DFT results

At the HSE06 hybrid DFT level, SrCaPd2Ga (C2) (1 + 1 superlattice) shows a DOS within ~0.4 eV of E_F of 0.395 states/eV per atom.
At the AM05 level, trigonal Pd2CuNiIn4Bi2 (#156) (superlattice period 1 + 1) shows a DOS within ~0.4 eV of E_F of 0.437 states/eV per atom.